Simulation summary

According to PBEsol, orthorhombic RuTiBa₄O₈ (space group Cmmm) has an atomic volume of 14.9 Å³ per atom. At the HSE06 level, Lu2Ge2O7 (space group P43212) shows a calculated electronic band gap of 5.67 eV.